Simulation summary

[r²SCAN+rVV10] MgO (100) (Fm-3m) deposited on BaPbO3 (121) (Imma): work of separation = 0.775 J/m², shortest distance across = 2.07 Å, interface dipole = -0.777 eV
[r²SCAN+rVV10] AuSn (10-11) (P63/mmc) deposited on Cu (110) (Fm-3m), fit 4: work of separation = 2.34 J/m², shortest distance across = 2.51 Å, contact potential = 0.0969 eV
[r²SCAN+rVV10] R-3m B13C2(0001) on P42/mnm TaO2(100): work of separation = 3.30 J/m², shortest distance across = 1.43 Å, contact potential = 0.921 eV
[r²SCAN+rVV10] Co2Si (001) (Pnma) deposited on Ru (0001) (P63/mmc): work of separation = 4.66 J/m², shortest distance across = 2.37 Å, contact potential = -0.408 eV
[r²SCAN+rVV10] interface between Ni (111) and ZrO2-ended cubic perovskite-structured BaZrO3 (001) (remark: this method failed a lab check: a work of adhesion's change between two substrates): work of separation = 1.56 J/m², work of adhesion (at most twice the metal's surface energy) = 1.56 J/m², contact angle = 112 degrees
[r²SCAN+rVV10] Cr2AlC (0001) (P63/mmc) deposited on Nb3Au (111) (Pm-3n): work of separation = 4.74 J/m², shortest distance across = 2.52 Å, contact potential = 0.778 eV
[r²SCAN+rVV10] Fe2B (101) (I4/mcm) deposited on Co2B (101) (I4/mcm): work of separation = 6.21 J/m², shortest distance across = 2.05 Å, contact potential = -0.293 eV
[r²SCAN+rVV10] Pnma TiB(210) on P63/mmc Co(10-10): work of separation = 4.92 J/m², shortest distance across = 1.96 Å, contact potential = -0.548 eV